Simulation summary

Formula & Space group & System & Method & E_vac − E_F [eV] \\
\hline
(110)-oriented tetragonal Ba2Cd surface & I4/mmm & 17.8 Å thick film & r²SCAN & 2.48 \\